Computed values

D019 Fe<sub>3</sub>Ge(0001) surface, 8.3 Å film by PW91 (remark: doubtful: it includes the strain energy of another functional's geometry) => γ<sub>surf</sub> 1.5 J m⁻²
monoclinic SrGa<sub>2</sub>Al<sub>2</sub>(010) surface (C2/m), 4.4 Å film by PET-OMat-S (machine-learned potential) => γ<sub>surf</sub> 0.7 J m⁻²